Computed values

| Formula | Space group | Method | Distance to the convex hull [meV per atom] | E_coh [eV/atom] | Crystallographic density Dx [g/cm^3] |
|---|---|---|---|---|---|
| RbCaPO₄ | P2₁/m, No. 11 | DFT (r2SCAN) | 0.0 | 5.36 | 3.28 |